Q: What does rev-vdW-DF2 give for fluorite-type Al₂Au (at a pressure of 8 GPa)?
A: The density of states within about 0.2 eV of the Fermi level is 0.296 states/eV per atom and the mean Fermi velocity is 10.90 10⁵ m/s.

Task: estimate the DFT-PBE result for Sn₂Cu₂AuAg₃ [Amm2].
Answer: density of states within about 0.2 eV of the Fermi level 0.270 states/eV per atom